Computed values

* Ag3ReCl2F6 (No. 12): r²SCAN me* 7.00 m0
* MoIr2Ge3 (No. 26): r²SCAN formation energy from the elements -0.2 eV/atom
* AgPdP2O7 (No. 5): r²SCAN 46 component of the elastic stiffness tensor in Voigt notation 22.8 GPa
* FrCrF4 (No. 189): r2SCAN+U Cr 3d orbital occupancy per atom 3.9, normalized first moment of the occupied Cr 3d projected density of states about the VBM -2.15 eV, F 2p orbital occupancy per atom 5.7, normalized first moment of the occupied F 2p projected density of states about the VBM -3.54 eV
* Ti4AlBi2 (No. 140): r²SCAN Drude plasma frequency 1.86 eV, Fermi velocity vF (rms) 2.36 ×10⁵ m/s, bulk resistivity × electron mean free path 36.5 ×10⁻¹⁶ Ω m², minimum plasma energy ħω_p 1.50 eV, Drude plasma energy (maximum over directions) 2.42 eV, ρλ along the most favorable axis 22.5 ×10⁻¹⁶ Ω m²
* C17H19ClN2O3 (No. 5): r2SCAN+rVV10 shifted to the HSE06 gap n(0) 1.82, clamped-ion dielectric permittivity ε(∞) 3.33, n at 589 nm 1.89, long-wavelength birefringence 0.519, optical anisotropy Δn (589 nm) 0.628, Abbe number (νd) 15
* Zr8Al (No. 139): r²SCAN (remark: metallic, and in good metals electrons carry most of the heat) B/G ratio 2.38, longitudinal sound velocity 4.85 km s⁻¹, shear wave velocity 2.52 km s⁻¹, Debye velocity 2.82 km s⁻¹, θD 298 K, κ_min 0.69 W/mK
* Rb6BiSb (P-6m2): r2SCAN+rVV10 E(VB) − E(VB−1) 0.01 eV